rSCAN predicts that Sc2Al [P63/mmc] (+1% biaxial strain in the (10-10) plane) has a calculated band gap of 0.0 eV.
DFT-HSE06 gives SnCdPb2Te4 [Cccm] a calculated band gap of 0.0 eV.
DFT-HSE06 predicts that Al5Cu2Ni2Rh [P4mm] has a calculated band gap of 0.0 eV.
DFT-HSE06 gives CdBa3O4 [Amm2] (in the Ba3PbO4 lattice) a calculated band gap of 1.7 eV.
r2SCAN+rVV10 gives FeRuBa2O6 [Fm-3m] a calculated band gap of 0.2 eV.
DFT-HSE06 predicts that CuGePS [R3m] (applied [0001]–[1-100] shear of +3%) (remark: doubtful) has a calculated band gap of 0.6 eV.
r2SCAN+D3(BJ) predicts that MgAuCl3 [R-3] has a calculated band gap of 2.7 eV.
GW (G₀W₀@PBE) predicts that BiCuO2 [P21/m] has a calculated band gap of 1.1 eV.
DFT-HSE06 gives CrRh3 [Pm-3m] (spins tetrahedral) a calculated band gap of 0.0 eV.
DFT-r2SCAN predicts that Ga10NiLa2 [I4/mmm] (+1% equibiaxial strain in (100)) has a calculated band gap of 0.0 eV.
PBEsol0 gives ordered Sc0.4In0.4Ga0.2N [R-3m] a calculated band gap of 3.6 eV.
r2SCAN+SOC predicts that SiSTe [P2/m] has a calculated band gap of 0.0 eV.
r2SCAN+rVV10 gives ordered Bi2S0.5Se0.5Te2 [R3m] (+2% [11-20] uniaxial strain, lateral dimensions fixed) a calculated band gap of 0.3 eV.
WC predicts that Zn2TlRbSb2 [P-3m1] has a calculated band gap of 0.2 eV.
vdW-DF-cx gives W3Ta2N5 [Amm2] a calculated band gap of 0.0 eV.
DFT-HSE06 predicts that Ga2In2BAs5 [Imm2] (Imm2 configuration, 60% heteroatomic pairs) has a calculated band gap of 0.7 eV.